Relaxed structures from a DFT study of these cases:
- a 2-atom Mn cluster on monolayer MoSe2
- a single Mn adatom on monolayer MoSe2
- a 3-atom Mn cluster on monolayer MoSe2
- a 4-atom Mn cluster on monolayer MoSe2
- a 5-atom Mn cluster on monolayer MoSe2
- a 6-atom Mn cluster on monolayer MoSe2

They can include metastable forms and reference structures, such as a clean host or a free molecule. Learned potentials proposed many of the starting structures, and made any amorphous part.

A slab (Mn6Mo16Se32, net moment 6 μB), relaxed in PBEsol:
54
Lattice="13.0708 0 0 6.5354 11.3196 0 0 0 21.5617" pbc="T T F"
Se 1.617 0.955 1.912
Se 11.415 0.954 1.929
Se 4.917 6.608 1.905
Se 8.176 6.587 1.931
Se 14.683 6.618 1.926
Se 6.537 9.43 1.908
Se 9.816 9.409 1.914
Se 16.336 9.436 1.901
Se 8.138 0.946 1.996
Se 4.933 0.952 2.012
Se 3.294 3.762 1.978
Se 6.534 3.755 1.976
Se 9.796 3.76 1.965
Se 13.09 3.765 1.968
Se 11.445 6.596 1.959
Se 13.063 9.474 1.985
Mo 1.644 2.799 3.625
Mo 8.166 2.835 3.649
Mo 11.441 2.823 3.62
Mo 6.525 5.674 3.597
Mo 9.801 5.656 3.615
Mo 13.083 5.66 3.623
Mo 16.348 5.713 3.569
Mo 8.17 8.485 3.581
Mo 11.425 8.49 3.619
Mo 14.735 8.513 3.587
Mo 17.965 8.495 3.574
Mo 9.756 11.289 3.567
Mo 16.34 11.279 3.59
Mo 19.587 11.315 3.572
Mo 6.549 0.002 3.694
Mo 4.926 2.848 3.657
Se 6.522 9.422 5.235
Se 1.603 0.864 5.269
Se 4.753 0.88 5.346
Se 11.434 0.917 5.257
Se 9.827 3.786 5.293
Se 13.083 3.76 5.302
Se 3.256 3.897 5.301
Se 4.904 6.633 5.256
Se 8.163 6.619 5.263
Se 11.433 6.592 5.28
Se 14.721 6.632 5.258
Se 9.784 9.422 5.268
Se 13.075 9.357 5.349
Se 16.353 9.424 5.276
Se 8.27 0.976 5.384
Se 6.579 3.834 5.376
Mn 6.537 0.045 6.638
Mn 4.859 2.834 6.674
Mn 2.376 2.433 7.084
Mn 4.254 0.643 7.79
Mn 6.283 1.75 8.316
Mn 4.044 2.74 8.784

A slab (Mn6Mo16Se32, net moment 6 μB), relaxed in rev-vdW-DF2:
54
Lattice="13.2148 0 0 6.6074 11.4444 0 0 0 21.7994" pbc="T T F"
Se 4.963 6.684 1.947
Se 1.641 0.958 1.956
Se 4.979 0.961 2.04
Se 8.241 0.958 2.015
Se 11.545 0.958 1.968
Se 3.331 3.804 2.012
Se 6.602 3.808 2
Se 9.907 3.81 1.981
Se 13.231 3.811 1.988
Se 8.264 6.672 1.959
Se 11.569 6.673 1.98
Se 14.858 6.684 1.959
Se 6.605 9.539 1.952
Se 9.919 9.525 1.951
Se 16.512 9.541 1.95
Se 13.209 9.558 2.003
Mo 6.603 5.742 3.634
Mo 9.909 5.723 3.646
Mo 16.525 5.764 3.625
Mo 8.259 8.582 3.628
Mo 14.886 8.588 3.64
Mo 18.164 8.589 3.627
Mo 9.876 11.42 3.628
Mo 16.516 11.417 3.649
Mo 19.806 11.441 3.628
Mo 1.657 2.835 3.659
Mo 4.982 2.873 3.695
Mo 8.258 2.876 3.672
Mo 11.564 2.86 3.651
Mo 13.226 5.727 3.655
Mo 11.548 8.581 3.655
Mo 13.232 11.433 3.709
Se 1.631 0.902 5.326
Se 11.562 0.942 5.315
Se 9.934 3.831 5.33
Se 13.218 3.809 5.335
Se 4.961 6.699 5.312
Se 8.258 6.691 5.314
Se 11.557 6.666 5.325
Se 14.878 6.687 5.319
Se 6.598 9.528 5.298
Se 9.893 9.521 5.323
Se 16.529 9.524 5.329
Se 4.852 0.875 5.421
Se 8.321 0.982 5.381
Se 3.284 3.901 5.367
Se 6.649 3.874 5.408
Se 13.221 9.463 5.366
Mn 4.946 2.856 6.755
Mn 13.249 11.433 6.862
Mn 2.481 2.405 7.271
Mn 4.441 0.694 7.977
Mn 6.522 1.947 8.408
Mn 4.232 2.912 8.926
